Relaxed structures from a DFT study of the etch step HCl(g) → Cl (on 3 Au) + H (on 1 Au) (HCl breaking its H-Cl bond) on bare Au(111)

They can include metastable forms and reference structures, such as a clean host or a free molecule. Learned potentials proposed many of the starting structures, and made any amorphous part.

A slab (Au64ClH), relaxed in r2SCAN+rVV10 with the first 32 atoms held:
66
Lattice="11.5975 0 0 -5.7987 10.0437 0 0 0 22.5" pbc="T T F"
Au 0 1.674 6
Au 2.899 1.674 6
Au 5.799 1.674 6
Au 8.698 1.674 6
Au -1.45 4.185 6
Au 1.45 4.185 6
Au 4.349 4.185 6
Au 7.248 4.185 6
Au -2.899 6.696 6
Au 0 6.696 6
Au 2.899 6.696 6
Au 5.799 6.696 6
Au -4.349 9.207 6
Au -1.45 9.207 6
Au 1.45 9.207 6
Au 4.349 9.207 6
Au 1.45 0.837 8.367
Au 4.349 0.837 8.367
Au 7.248 0.837 8.367
Au 10.148 0.837 8.367
Au 0 3.348 8.367
Au 2.899 3.348 8.367
Au 5.799 3.348 8.367
Au 8.698 3.348 8.367
Au -1.45 5.859 8.367
Au 1.45 5.859 8.367
Au 4.349 5.859 8.367
Au 7.248 5.859 8.367
Au -2.899 8.37 8.367
Au 0 8.37 8.367
Au 2.899 8.37 8.367
Au 5.799 8.37 8.367
Au 2.89 0.006 10.718
Au 5.791 0.006 10.716
Au 8.689 0.005 10.716
Au 11.586 0.006 10.715
Au 1.439 2.518 10.716
Au 4.34 2.518 10.716
Au 7.239 2.517 10.718
Au 10.138 2.517 10.718
Au -0.01 5.028 10.717
Au 2.89 5.028 10.717
Au 5.79 5.028 10.718
Au 8.689 5.024 10.713
Au -1.46 7.537 10.717
Au 1.44 7.538 10.718
Au 4.34 7.538 10.718
Au 7.239 7.537 10.716
Au -0.014 1.684 13.107
Au 2.885 1.687 13.104
Au 5.785 1.685 13.106
Au 8.684 1.683 13.108
Au -1.464 4.193 13.111
Au 1.435 4.195 13.108
Au 4.335 4.195 13.108
Au 7.234 4.193 13.112
Au -2.914 6.696 13.106
Au -0.015 6.705 13.11
Au 2.885 6.705 13.108
Au 5.785 6.705 13.111
Au -4.37 9.218 13.099
Au -1.456 9.221 13.098
Au 1.439 9.216 13.108
Au 4.333 9.215 13.108
H -2.826 7.684 15.357
Cl -2.747 8.52 16.347
